DFT results

A substitutional Sn impurity at the Al site in BaZn$_3$Al$_4$ (P4/mmm, no. 123) (1 in 16) was studied in DFT-HSE06 (remark: doubtful), where its substitution energy E$_{sub}$ equals -0.11 eV.
Within DFT-r2SCAN, a (110)-oriented surface of Cd$_2$SPo (I$\bar{4}$2d, no. 122) (4.4 Å film) is found to have a specific surface energy of 0.23 J/m^2.
Within OFR2, Sr$_3$Al$_2$SnO$_9$ (P$\bar{3}$m1, no. 164) (remark: doubtful: it includes the strain energy of another functional's geometry) is found to have a ΔE$_f$ of -2.57 eV atom⁻¹.
Li$_3$PSO$_3$ (Cm, no. 8) was studied in DFT-HSE06 (remark: doubtful: it includes the strain energy of another functional's geometry), where its alloy formation enthalpy from the I$\bar{4}$2m parent compounds Li$_3$PO$_4$ and Li$_3$PS$_4$ equals 67.33 meV atom⁻¹.
A (100)-oriented surface of Nb$_8$Mn (I4/mmm, no. 139) (4.8 Å film) was studied in DFT-HSE06, where its density of states within about 0.2 eV of the Fermi energy equals 0.858 states/eV per atom.
TaV$_3$Se$_{10}$ (Pm, no. 6) was studied in r2SCAN+rVV10, where its theoretical energy gap equals 0.45 eV.
Within DFT-PBEsol, a substitutional W impurity at the Ni site in Co$_3$Ni (P6$_3$/mmc, no. 194) (1 in 6) is found to have a lattice parameter along the a axis of 4.950 Å, a unit cell dimension c of 3.981 Å, an average distance from the dopant site to its 12 nearest neighbors of 2.501 Å and a relative change in volume per atom of 1.712 %.
VMo3 (Immm) was studied in DFT-HSE06 (remark: doubtful: it includes the strain energy of another functional's geometry), where its ΔE$_f$ equals -0.11 eV atom⁻¹.
The (110) surface of ScZrRuFe (F-43m) (4.5 Å film) was studied in PBEsol+DMFT, where its largest local d moment surviving at long times in the paramagnet equals 1.393 μB, its largest instantaneous d-shell magnetic moment equals 2.124 μB and its effective mass enhancement equals 2.076.
Within HISS+SOC, a (11$\bar{2}$0)-oriented surface of Ta$_3$MoGa$_2$C$_2$ (P3m1, no. 156) (6.2 Å film) is found to have a density of states within about 0.2 eV of the Fermi energy of 0.332 states/eV per atom.
Within DFT-r2SCAN, the (100) surface of AgIn2SbTe2 (Cmc21) (13.7 Å film) is found to have an electron affinity of 4.01 eV.
Ca$_3$PbCu$_4$As$_4$F$_4$ (I4mm, no. 107) was studied in DFT-PBEsol, where its ΔE$_f$ equals -1.53 eV atom⁻¹.
Ga$_2$Al$_2$P$_3$Sb (Pm, no. 6) was studied in PBE0, where its theoretical maximum gap around the Fermi energy equals 1.764 eV and its theoretical gap between the highest occupied and lowest unoccupied levels equals 1.764 eV.
A neutral missing Sb atom in BaIn$_2$Sb (P4mm, no. 99) (32-atom cell, from the pure elements) was studied in DFT-HSE06 (remark: doubtful: it includes the strain energy of another functional's geometry), where its E$_{form}$ equals 1.85 eV.
A (001) slab of In$_2$HfO$_5$ (about 11 Å thick (on the ordered crystal's own axes), with V for the outermost In) was studied in DFT-PBEsol, where its magnetization M equals 0.25 μ_B/atom.
A substitutional S impurity at the Se site (next to 2 Pt and 1 Sn) in SnPtSe$_4$ (C2/m, no. 12) (1 in 24) was studied in optB88-vdW (remark: doubtful: the reference from which the result counts may be unsound), where its substitution energy E$_{sub}$ equals -0.19 eV.